m-hafnium oxide, Cu–N complex (Cu_i–N_O), most stable geometry for each charge state by r²SCAN (remark: the supercell may bias an open shell's anisotropy; not checked against measurements) → minimum principal component of the elastic dipole tensor, charge state +1, Fermi level at the valence band maximum (positive for expansion) 2.4 eV, intermediate principal value of the force dipole tensor (elastic dipole, positive for dilation of the crystal) in the +1 charge state, EF at the valence band top 9.4 eV, highest principal component of the elastic dipole tensor, P_max (charge state +1, Fermi level at the valence band maximum, positive for expansion of the host) 15.0 eV
TiH(N(CH3)2)2Cl adsorbed on Al-terminated Al3Ti(110) by RPBE//rev-vdW-DF2 (remark: the same calculation in rev-vdW-DF2 missed its lab check) → formation energy relative to Ti(s), CH4(g), NH3(g), HCl(g) and H2(g) 1.66 eV
Zr2Ni3Si4 (space group No. 64), r²SCAN meta-GGA geometry, axes labelled b, c, a from longest to shortest by r2SCAN + Boltzmann transport with a constant mean free path (remark: not checked against measurements) → [ρ(B) − ρ(0)]/ρ(0) (orbital, B ⊥ J, mean of three axes, Bλ = 100 T nm) 2.0 %, [ρ(B) − ρ(0)]/ρ(0) (orbital, B ⊥ J, mean of three axes, Bλ = 1000 T nm) 51 %, longitudinal orbital magnetoresistance Δρ/ρ at Bℓ = 100 T nm, averaged over three axes 0.78 %, longitudinal orbital magnetoresistance Δρ/ρ at Bℓ = 1000 T nm, averaged over three axes 18 %
interstitial H in a-InGaZnO4 cooled at a rate of 270 K ps⁻¹, sample #4, 168 atoms by HISS + transition-state theory with r2SCAN prefactors (remark: a learned potential made the glass; the activation energy is too high, to judge by measurements) → log10 D (cm²/s) at 100 °C, EF at the CBM, with trapping in charge state -1 -23.8, log10 D (cm²/s) at 200 °C, EF at the CBM, with trapping in charge state -1 -19.0, log10 D (cm²/s) at 300 °C, EF at the CBM, with trapping in charge state -1 -15.9, log10 D (cm²/s) at 400 °C, EF at the CBM, with trapping in charge state -1 -13.7
dissociation of adsorbed CH3NH2 into CH3NH* and H* on Si-terminated t-MoSi2(112) (tetragonal) by harmonic transition-state theory on r2SCAN+rVV10//rev-vdW-DF2 (remark: the same calculation in rev-vdW-DF2 missed its lab check on barriers) → lg(k_fwd/s⁻¹) at 200 °C 4.3, lg(k_fwd/s⁻¹) at 300 °C 5.8, lg(k_fwd/s⁻¹) at 400 °C 6.8, log10 of the reverse rate constant in s⁻¹ at 300 °C, per site at unit coverages -0.4, log10 of the reactive uptake coefficient per gas-surface collision at T = 300 °C -0.1
reaction 2 IrSi(s) + SiH2Cl2(g) → 1/2 Ir4Si5(s) + 1/2 SiCl4(g) + H2(g) by RPBE//rev-vdW-DF2 (remark: not checked against measurements) → reaction energy from total electronic energies -0.22 eV, free energy of reaction, ΔGr, at 200 °C and a partial pressure of 1 bar for each gas -0.35 eV, free energy of reaction, ΔGr, at 300 °C and a partial pressure of 1 bar for each gas -0.37 eV, free energy of reaction, ΔGr, at 400 °C and a partial pressure of 1 bar for each gas -0.39 eV
CH2NH* → CHNH* + H* on Al/Ni-terminated NiAl(110) by harmonic transition-state theory on r2SCAN+rVV10//rev-vdW-DF2 (remark: the same calculation in rev-vdW-DF2 missed its lab check on barriers) → lg(k_fwd/s⁻¹) at 200 °C 10.9, lg(k_fwd/s⁻¹) at 300 °C 11.3, lg(k_fwd/s⁻¹) at 400 °C 11.6, log10 of the reverse rate constant in s⁻¹ at 300 °C, per site at unit coverages 7.8, log10 of the reactive uptake coefficient per gas-surface collision at T = 300 °C 0.0
gas-phase bond fission of CF2I yielding CF2 + I by CCSD(T)//ωB97X-D3(BJ) (remark: not checked against measurements) → BDE(0 K) 0.67 eV
α-quartz silica (space group No. 154), Au substitutional on Si (AuSi), charge 0, spin 1/2, about C1 symmetry, nucleus: Si with 4 O at 1.60 to 1.65 Å, 1.65 Å from the atom with the most spin by HSE → site spin magnetisation (Voronoi-cell integration) -0.003 electrons, site-projected net spin of s character (PAW sphere) -0.002 electrons, p contribution to the site's PAW-sphere spin magnetisation -0.005 electrons, atomic d spin population ρd (PAW sphere) 0.001 electrons
*SiCl4 → *SiCl3 + *Cl over Rh(211) by harmonic transition-state theory on RPBE//rev-vdW-DF2 (remark: the saddle is mainly another motion than the bond's breaking; further bonds break past the saddle; the reactant is unbound in this method, so this means little) → lg(k_fwd/s⁻¹) at 200 °C 10.5, lg(k_fwd/s⁻¹) at 300 °C 10.8, lg(k_fwd/s⁻¹) at 400 °C 11.1
C(CH2CH3)CH2CH2CHCH ring adsorbed on Mo(110) by RPBE//rev-vdW-DF2 (remark: the same calculation in rev-vdW-DF2 missed its lab check) → E_f (vs. CH4(g), H2(g)) 7.08 eV
β-silicon nitride, N self-interstitial (N_i), charge -2, spin 1/2, about C1 symmetry, nucleus: N with 3 Si at 1.76 to 1.83 Å, part of the defect and with the most spin by HSE (remark: this charge is never the stable one) → isotropic part of the nitrogen-14 hyperfine tensor 18.0 MHz, dipolar hyperfine coupling T of ¹⁴N (A∥ = A_iso + 2T) 29.4 MHz, ¹⁴N quadrupole coupling constant e²qQ/h 2.93 MHz, ηQ 0.25, site spin magnetisation (Voronoi-cell integration) 0.520 electrons, site-projected net spin of s character (PAW sphere) 0.014 electrons
first transition state in the aqueous cleavage of the Si-O bond of Si(OH)3-OHf(OH)3 (a cluster model of a silicate of Hf) by acid hydrolysis with H3O⁺, 3 further explicit waters, etchant at 1 mol/L, associative path; at this point: Si-O forms by ωB97M-V/SMD//B3LYP-D4 → WBI of the Si–O bond to the leaving group 0.62, charge of the central Si in Knizia's intrinsic atomic orbital scheme 1.91 e, net atomic charge of the leaving O from IAO population analysis -0.83 e, Wiberg bond order (WBO) of the forming silicon–oxygen bond 0.25
4H-silicon carbide, C–C complex (C_i–C_i), 4H polytype, charge +1, spin 1/2, about Cs symmetry, nucleus: C with 1 C at 1.43 Å and 3 Si at 1.83 to 1.86 Å, 2.38 Å from the atom with the most spin by r2SCAN on HSE06 geometries → site spin magnetisation (Voronoi-cell integration) 0.082 electrons
zirconium nitride (ZrN) (space group No. 225), suspended (111)-oriented film, 0.4 nm in thickness,, 3 atomic planes, top and bottom surfaces terminated by zirconium by RPBE on rescaled r2SCAN geometries → maximum atomic magnetic moment 0.21 μ_B, algebraically smallest magnetic moment on any atom (largest moment defined as positive) -0.01 μ_B, Σμ_i over all atoms in the 3-atom cell 0.41 μ_B
reaction NiI(NH2)(g) + e⁻ → NiI⁺(g) + NH2(g) + 2e⁻ by ωB97M-V//ωB97X-D3(BJ) (remark: not checked against measurements; a ground state's spin is unsure) → thermodynamic threshold energy at 0 K 11.38 eV
Hf adatom on free-standing 1H-TaS2 monolayer with a Ta monovacancy by rev-vdW-DF2 (remark: not checked against measurements; leaving the opening costs more) → activation energy for penetration of the sheet from its lowest-energy site 3.87 eV
clean (100) surface of TiN, reaction [C4H9S]* + Zr(NMe2)4 → NMe2* + [C4H9S]Zr(NMe2)3 (Zr(NMe2)4 = tetrakis(dimethylamido)zirconium) at a full inhibitor layer of butanethiol (bound by BuSH → C4H9S* + ½ H2; 5.6 per nm²), less one molecule per cell,, simulation cell cross-section 1.78 nm² by rev-vdW-DF2//r2SCAN+rVV10 (remark: not checked against measurements; other bonds change too; the reference layer relaxed to a lower form) → adsorbed-product state energy with respect to the isolated reactants 1.71 eV, net reaction energy with reactants and products at infinite separation 1.31 eV
clean Ru(0001) surface after uptake of 7.9 Br atoms/nm², reaction Br(g) → Br(surface), 0.76 nm^2 surface supercell by RPBE//r2SCAN+rVV10 (remark: r2SCAN+rVV10 missed its lab check) → coverage-averaged reaction energy, 0 → this coverage -2.50 eV
Sb(CF3)⁺ → Sb⁺ + CF3 (gas phase) by ωB97M-V//ωB97X-D3(BJ) (remark: not checked against measurements; an atom's spin-orbit lowering may be too small) → dissociation energy at 0 K 1.73 eV
ZrO2 (polar orthorhombic, No. 29) doped with Sc and Nb on 6.25% and 6.25% of the cation sites respectively, at zero stress, single quasirandom Zr28Sc2Nb2O64 supercell without domain walls, tensor axes: 1 long axis, 3 along P (P = 0 in fluorite) by HSE (remark: not checked against measurements) → elastic constant C44 87 GPa, elastic constant C55 78 GPa, elastic constant C66 118 GPa
otherwise H-covered Si(110), band of the Si-H stretch of SiH bonded to three Si (one mode per cell) at the reacting site after the step SiH2CH3* → SiH* + CH4(g) (at two bonded surface atoms (Si-SiH2CH3 and Si-H)), 1.3 nm² cell by GGA-PBEsol (remark: the product may have lower forms) → harmonic frequency 2091 cm⁻¹
a-Al2O3 slab with 7.2 surface OH per nm², reaction [C5HF6O2]* + MoCl5 → Cl* + [C5HF6O2]MoCl4 at a full inhibitor layer of hexafluoroacetylacetone (enol) (bound by Hhfac + OH* → C5HO2F6* + H2O; 2.7 per nm²), less one molecule per cell,, 1.11 nm² periodic slab, gas held at 10 Pa by transition-state theory on rev-vdW-DF2//r2SCAN+rVV10 (remark: not checked against measurements; from a constrained structure, not a true saddle; one patch of a glass that a learned potential made; the separated products may be too high; the slab has a lower form; the true top may be higher; with estimated vibrations) → base-10 logarithm of the per-site net rate in s⁻¹ at 250 °C, assuming no competing reactions -7.5, base-10 logarithm of the per-site net rate in s⁻¹ at 400 °C, assuming no competing reactions -6.1, base-10 logarithm of the per-site net rate in s⁻¹ at 550 °C, assuming no competing reactions -5.2
trigonal tellurium (space group No. 152), W interstitial defect (W_i) by r2SCAN+rVV10 with HSE06 band edges (remark: an unsure finite-size correction; a lower state may be missing; a charge may not be stable; this method missed its lab check on levels) → ZPL energy for electron capture by the +2 charge state 0.35 eV, Franck-Condon shift dFC for capture of an electron by a center of charge +2 0.06 eV, emission linewidth at 300 K for electron capture by the +2 charge state 0.13 eV